DFT results

antipolar orthorhombic (Pbca) ZrO2 with Ga on 6.25% of the cation sites and compensating vacancies on 1.56% of the O sites, clamped to the polar phase's (001) plane at +3% biaxial strain, in its own lowest orientation, one quasi-random Zr30Ga2O63 cell by HSE06 on r²SCAN+rVV10 geometries (remark: not checked against measurements; the polar phase is strongly distorted) -> ΔE relative to the polar Pca2_1 film 18.5 meV per formula unit
polar orthorhombic (Pca21) HfO2 with Gd on 6.25% of the cation sites and compensating vacancies on 1.56% of the O sites, clamped to the polar phase's (001) plane at -1% biaxial strain, in its own lowest orientation, one quasi-random Hf30Gd2O63 cell by HSE06 on r²SCAN+rVV10 geometries (remark: not checked against measurements) -> ΔE relative to the polar Pca2_1 film 0.0 meV per formula unit